Computed values

With r2SCAN on r2SCAN+rVV10 geometries, we obtain for a C atom (in CO; bonded to O, and to C and Si of the surface) of reacted CO (turned into C2H3O (with CH3 from the slab, on Si)) on α-cristobalite SiO2(101) surface with 4.9 Si-CH3 groups per nm² (coverage 0.61 per nm²) (remark: other products may be lower; less sure, as electrons probably drifted into a level that the hole pulls down) a Bader atomic charge q(C) in the core-hole final state, hole charge counted of -0.29 e and an increase in the adsorbate's Bader electron population with the core hole (an overestimate of the charge transfer) of 0.84.